amorphous indium zinc oxide with an atomic In:Zn ratio of 5:1, O atom (bonded to 4 In at 2.08 to 2.30 Å), melt-quench model no. 4, without defects
functional: DFT (r2SCAN)
remark: such values missed their lab check; a learned potential made the glass
nuclear quadrupole coupling constant C_Q of ¹⁷O: -2.55 MHz
ηQ: 0.26

amorphous gallium zinc oxide with an atomic Ga:Zn ratio of 1:5, O atom (bonded to 1 Ga and 3 Zn; 3.51 Å from the defect) at an O vacancy holding two H (charge 0; as two H on metals; the missing O was bonded to 1 Ga and 3 Zn; nearest metals Ga at 1.6 Å, Zn at 2.1 Å, Zn at 2.2 Å, Zn at 3.0 Å and Zn at 3.5 Å)
functional: DFT (r2SCAN)
remark: such values missed their lab check; a learned potential made the glass; includes a lasting rearrangement of the glass
nuclear quadrupole coupling constant C_Q of ¹⁷O: 2.19 MHz
ηQ: 0.35